Computed values

[rev-vdW-DF2//r²SCAN+rVV10] adsorbate-free In₀.₅Ga₀.₅As(110), etch step *Ga + *AsH2 + HCl(g) → *Ga-Cl + AsH3(g) (HCl turning AsH2 into AsH3, with its Cl going to Ga; once the site has reacted with 2 HCl), 1.46 nm² cell (remark: not checked against measurements; a better way to the gas may need less; includes a rearrangement after desorption; the alloy is an ordered stand-in): E_des of the gaseous product = -0.45 eV
[LDA on r²SCAN+rVV10 geometries] a shorted capacitor of wurtzite AlN (0001) between Ti-ended TiN(111) electrodes, 8 cation planes thick, rock-salt TiN strained to fit the film, abrupt single-domain model, with 1/3 N added for each outermost cation at its top interface, polarized away from the top interface (remark: not checked against measurements; sensitive to spin in the reference capacitor): shift in the top-electrode electron injection barrier, referenced to the stoichiometric interface = 0.71 eV
[DLPNO-CCSD(T)/CBS//B3LYP-D4 plus ωB97M-V/SMD solvation] oxidative attack of H₂O₂ on the Si–Si bond of SiH₂(SiH₃)–SiH₃ (a cluster representing silicon) in water, 4 further explicit waters, etchant at 1 mol/L, multistep oxidation (remark: this method missed its lab check): overall free-energy barrier ΔG‡ (25 °C, largest climb from the reactants or any earlier minimum) = 124.4 kJ/mol, common logarithm of the transition-state theory (TST) rate per bond per second in 1 molar etchant at 25 °C = -9.0
[r²SCAN+rVV10] initially bare diamond(100), with symmetric dimers (2×1), after adsorbing 4.0 HF per nm², removal of one surface atom as CF(g), 1.01 nm² cell (remark: not checked against measurements; an upper bound; its electronic state is in doubt; r2SCAN+rVV10's magnetism here may be an artefact): ΔE_rem (minimum over sites found, any ligands supplied by the surface) = 8.41 eV
[rev-vdW-DF2] elementary step AlBr₂* + * → AlBr* + Br* on Mo(110) (remark: this method missed its lab check; no saddle, as the path falls straight to the products; the top lies below the separated reactants or products): maximum energy along the proposed reaction path, relative to the adsorbed reactant = -0.04 eV
[harmonic transition-state theory on r²SCAN+rVV10//rev-vdW-DF2] reaction Ni(CH2CHCH2)(Cp)* → Ni(CH2CCH2)(Cp)* + H* on Ni-terminated δ-Ni2Si(100) (axes b < a < c) precovered with 4.8 I per nm², 1.05 nm² cell (remark: the same calculation in rev-vdW-DF2 missed its lab check on clean surfaces' barriers; the barrier may be too high, as the path starts above the reactants' lowest state; the layer rearranges into a higher form than its reference, and a lower one may exist; a lower path may have been missed; any barrier to entering the layer is left out; may be too fast, as any rise to the separated fragments isn't counted): log10 of the reactive uptake coefficient at 300 °C, excluding site blocking by the layer = -5.4
[DD-PBE0 on HSE06 geometries] B4 ZnO, magnesium–tin complex (Mg_Zn–Sn_Zn), charge +1, spin 1/2, about Cs symmetry, nucleus: Zn with 4 O at 1.94 to 2.04 Å, 3.31 Å from the atom with the most spin, mean of 2 alike (remark: probably depends on the cell's size): C_Q(⁶⁷Zn) = 14.0 MHz, Voronoi spin population of the atom = 0.012 electrons
[r²SCAN on r²SCAN+rVV10 geometries] β-Si3N4(0001) with 6.0 F and 6.0 NH per nm², C atom (bonded to 3 H and C; one of 2 alike) of intact adsorbed AlMe2(OiPr), coverage 0.67 per nm² (remark: at best metastable, as a reacted form is lower): C Bader charge (ground state) = 0.10 e, QTAIM charge of C in the presence of the core hole, including the hole's charge = -1.07 e, screening electrons gained by the adsorbate with the core hole (Bader count, which overstates charge transfer) = 0.05